Calculated properties

Formula; Symmetry; Functional; Remark; Net moment [μB/atom]
tetragonal MgLiKSbP; P4/nmm; rev-vdW-DF2; -; 0.00
tetragonal Ir₂B; P4₂/mnm; hybrid DFT (HSE06); -; 0.24
orthorhombic titanium sesquioxide (Ti₂O₃); Pbca; r2SCAN+U; the magnetic order is undecided; 0.00
trigonal CdSiTe₃; P3̄1m; r2SCAN+D3; -; 0.00
tetragonal ordered In₀.₇₅Al₀.₂₅N; I4̄2m; r2SCAN+rVV10; -; 0.00
tetragonal BeMg₃Se₄; I4̄2m; hybrid DFT (HSE06); -; 0.00
orthorhombic RuLa₃N₄S; Pnma; DFT (r2SCAN); -; 0.00
orthorhombic AlTiGe; Cmcm; DFT (r2SCAN); -; 0.00
Ta2VWSe6; P6322; DFT (r2SCAN); the magnetic order is undecided; 0.00
CaTa2CN2; P63/mmc; DFT (r2SCAN); -; 0.00
chalcopyrite ZnGeAs2; I-42d; DFT (r2SCAN); -; 0.00
AcVO3; I4/mcm; DFT (r2SCAN); -; 0.00
rhombohedral Sn₂O; R3̄m; DFT (r2SCAN); -; 0.00
rhombohedral gallium(II) selenide (GaSe); R3̄m; hybrid DFT (HSE06); -; 0.00
orthorhombic InTlCs₄Sb₄; Pnma; r2SCAN+rVV10; -; 0.00
Co4RuBe20Al4Si; R3m; DFT (r2SCAN); -; 0.00